Computed values

amorphous InGaZnO4 of low density (4.75 g/cm³), O atom (bonded to 3 Ga; 2.65 Å from the defect) at an O vacancy holding two H (charge 0; as two H on metals; the missing O was bonded to 1 Ga and 2 Zn; nearest metals Ga at 1.8 Å, Zn at 2.0 Å, Zn at 2.8 Å, In at 2.9 Å and Ga at 3.7 Å) by r²SCAN (remark: such values missed their lab check; a learned potential made the glass) → ¹⁷O quadrupole coupling constant (C_Q) 4.61 MHz, electric field gradient asymmetry parameter 0.49